formula	case	functional	remark	quadrupole coupling C_Q of ¹⁷O [MHz]	field-gradient asymmetry η
amorphous InGaZnO₄ (a-InGaZnO₄)	O atom (bonded to 1 In and 2 Ga; 3.40 Å from the defect) at an O vacancy (charge +2; the missing O was bonded to 1 In and 2 Zn; nearest metals In at 2.2 Å, Zn at 2.4 Å, Zn at 2.5 Å, Ga at 2.7 Å and Ga at 2.8 Å)	r2SCAN	such values missed their lab check; a learned potential made the glass	5.49	0.68